Crystal; Case; Method; Remark; Eth (thermochemical, 0 K) [eV]
gas-phase dissociative ionization e⁻ + Hf(OMe)4(OH2) → Hf(OMe)3(OH2) + OCH3⁺ (rearranged) + 2 e⁻; -; PBE0-D3(BJ)//ωB97X-D3(BJ); not checked against measurements; 12.29
gas-phase DEA reaction CaBr2 + e⁻ → CaBr + Br⁻; -; PBE0-D3(BJ)//ωB97X-D3(BJ); not checked against measurements; 1.03
electron-impact polar dissociation of NbS gas to S⁻ + Nb⁺; -; PBE0-D3(BJ)//ωB97X-D3(BJ); "not checked against measurements; an atom's spin-orbit lowering may be too small"; 10.08
B⁺ + CF3⁻ ion-pair channel in electron collisions with gas-phase B(CF3); -; B2GP-PLYP-D3(BJ)//ωB97X-D3(BJ); not checked against measurements; 10.03
the gas-phase dissociative electron attachment e⁻ + SO(OH) → SO⁻ + OH; -; B2GP-PLYP-D3(BJ)//ωB97X-D3(BJ); not checked against measurements; 1.76
gas-phase dissociative electron attachment e⁻ + Nb(NEt2)2 → Nb(NEt2) + NEt2⁻; -; B2GP-PLYP-D3(BJ)//ωB97X-D3(BJ); not checked against measurements; 3.17
e + YBr2 → Br + YBr+ + 2e (dissociative ionization, gas phase); -; PBE0-D3(BJ)//ωB97X-D3(BJ); not checked against measurements; 10.82
gas-phase dissociative electron attachment e⁻ + NbEtF4 → NbF4 + C2H5⁻; -; ωB97M-V//ωB97X-D3(BJ); not checked against measurements; 2.41
gas-phase ion-pair formation e⁻ + Rh(hfac)(C2H4) → Rh(C2H4)⁺ + hfac⁻ + e⁻; hfac: hexafluoroacetylacetonato; B2GP-PLYP-D3(BJ)//ωB97X-D3(BJ); not checked against measurements; 6.95
gas-phase dissociative electron attachment e⁻ + VO(OMe) → V(OMe) + O⁻; -; CCSD(T)//ωB97X-D3(BJ); "not checked against measurements; some of this molecule's thresholds have a large triples correction"; 5.33
the gas-phase ion-pair formation e⁻ + TaMeCl4 → TaCl4⁺ + CH3⁻ + e⁻; -; r2SCAN-D4//ωB97X-D3(BJ); not checked against measurements; 9.41
gas-phase ion-pair formation e⁻ + CuCl(NCMe) → Cu(NCMe)⁺ + Cl⁻ + e⁻; NCMe: acetonitrile; PBE0-D3(BJ)//ωB97X-D3(BJ); not checked against measurements; 7.10
gas-phase dissociative electron attachment e⁻ + RuEt(CO)2 → Ru(CO)2⁻ + C2H5; -; PBE0-D3(BJ)//ωB97X-D3(BJ); not checked against measurements; 1.18
gas-phase dissociative electron attachment e⁻ + Al(iPr)Cl2 → AlCl2 + iPr⁻; -; r2SCAN-D4//ωB97X-D3(BJ); not checked against measurements; 3.20
gas-phase reaction e + MoCl4(OH) → OH⁺ + MoCl4 + 2e; -; ωB97M-V//ωB97X-D3(BJ); not checked against measurements; 15.37
Cl⁺ fragment ion production via e⁻ + GaCl3(OH2) → GaCl2(OH2) + Cl⁺ + 2e⁻ in the gas phase; -; B2GP-PLYP-D3(BJ)//ωB97X-D3(BJ); not checked against measurements; 17.21